First-principles data

| Crystal | Space group | System | Functional | Result |
|---|---|---|---|---|
| Ruddlesden-Popper Ba₂ZrO₄ | - | Zr-site Ca (CaZr), 1 in 5 | DD-r²SCANH | computed widest gap near the Fermi level 3.379 eV; computed gap between filled and empty levels 1.479 eV; net spin moment of the cell 2 μB; largest spin moment on one atom 0.733 μB |
| Au2 Ba1 Mg1 Zn2 | C2/m, #12 | - | LDA+U | density of states within about 0.4 eV of the Fermi level 0.480 states/eV per atom |